fluorite-type CoSi2(111) (Si termination) annealed after random deposition of 4.1 oxygen atoms per nm², 2-sample average, termination cut with the top plane 0.77 Å above the next (Co) plane, 147 Å² surface supercell | r2SCAN meta-GGA | d(Co–O), mean over bonds between added atoms and substrate 2.06 Å | d(Si–O), mean over bonds between added atoms and substrate 1.68 Å